Computed values

Task: estimate the PBEsol result for the Ga3P2As (100) surface in I-4m2, no. 119 (7.8 Å thick film).
Answer: IP 5.16 eV